Calculated properties

Compound; Space group; System; Theory; Energy relative to the unstrained cell [meV/atom]; Shear stress [GPa]
C; Fd-3m, #227; shear strain of +1.12% between the [001] and [110] directions; LDA; 1.280; 6.647